Computed values

- Y6CrO12 (space group R-3): r2SCAN electron density of states mass 12 m_e, effective density of conduction states at 300 K 1.1e+21 per cm³, distance to the next conduction band 0.00 eV, hole mass 3.7 m_e, hole density of states mass 10 m_e, effective density of valence states at 300 K 8.5e+20 per cm³
- C₄H₄N₂OS (space group P2₁/c): r2SCAN+rVV10 electron density of states mass 2.2 m_e, effective density of conduction states at 300 K 8.3e+19 per cm³, distance to the next conduction band 0.00 eV, hole mass 14 m_e, hole density of states mass 12 m_e, effective density of valence states at 300 K 9.9e+20 per cm³
- CaSc2S4 (space group Fd-3m): r2SCAN electron density of states mass 1.1 m_e, effective density of conduction states at 300 K 2.9e+19 per cm³, distance to the next conduction band 0.00 eV, hole mass 2.8 m_e, hole density of states mass 10 m_e, effective density of valence states at 300 K 8.1e+20 per cm³
- Ho3ReO7 (space group C2221): r2SCAN electron density of states mass 5.2 m_e, effective density of conduction states at 300 K 3e+20 per cm³, distance to the next conduction band of its spin 0.63 eV, hole mass 3.1 m_e, hole density of states mass 3.3 m_e, effective density of valence states at 300 K 1.5e+20 per cm³
- K₃FeS₃ (space group P2₁/c): r2SCAN+rVV10 electron density of states mass 16 m_e, effective density of conduction states at 300 K 1.6e+21 per cm³, distance to the next conduction band of its spin 0.00 eV, hole mass 20 m_e, hole density of states mass 14 m_e, effective density of valence states at 300 K 1.3e+21 per cm³
- KIn₂PuBr₆ (space group R3): r2SCAN+rVV10 electron density of states mass 18 m_e, effective density of conduction states at 300 K 1.9e+21 per cm³, distance to the next conduction band of its spin 0.01 eV, distance to the conduction bottom of the other spin 1.66 eV, hole density of states mass 18 m_e, effective density of valence states at 300 K 1.9e+21 per cm³
- Mg₄ZrN₄ (space group P1̄): r2SCAN electron density of states mass 0.40 m_e, effective density of conduction states at 300 K 6.2e+18 per cm³, distance to the next conduction band 1.24 eV, hole mass 3.0 m_e, hole density of states mass 4.6 m_e, effective density of valence states at 300 K 2.4e+20 per cm³
- NaEuW₂O₈ (space group I4̄): r2SCAN electron density of states mass 14 m_e, effective density of conduction states at 300 K 1.4e+21 per cm³, distance to the next conduction band of its spin 3.76 eV, distance to the conduction bottom of the other spin 3.67 eV, hole mass 4.3 m_e, hole density of states mass 3.9 m_e
- Hf₂TiPt₄Sb₄ (space group I4̄2m): r2SCAN electron density of states mass 0.42 m_e, effective density of conduction states at 300 K 6.9e+18 per cm³, distance to the next conduction band 0.12 eV, hole mass 0.46 m_e, hole density of states mass 1.5 m_e, effective density of valence states at 300 K 4.8e+19 per cm³
- Cs₂PtF₆ (space group Fm3̄m): r2SCAN electron density of states mass 6.6 m_e, effective density of conduction states at 300 K 4.2e+20 per cm³, distance to the next conduction band 0.14 eV, hole mass 48 m_e, distance to the next valence band 0.00 eV
- C₁₀H₁₀Cl₂N₂Si (space group P1̄): r2SCAN+rVV10 electron density of states mass 4.2 m_e, effective density of conduction states at 300 K 2.2e+20 per cm³, distance to the next conduction band 0.19 eV, hole mass 13 m_e, hole density of states mass 11 m_e, effective density of valence states at 300 K 8.8e+20 per cm³
- K₂CdCl₃F (space group Immm): r2SCAN+rVV10 electron density of states mass 0.48 m_e, effective density of conduction states at 300 K 8.4e+18 per cm³, distance to the next conduction band 2.06 eV, hole mass 1.4 m_e, hole density of states mass 3.6 m_e, effective density of valence states at 300 K 1.7e+20 per cm³